DFT results

* ordered Zr1.5Ti0.5N (Pm), +1.2% isotropic strain within the (010) plane: PET-MAD-S 1.6 (machine-learned potential) volume 15.4 Å³/atom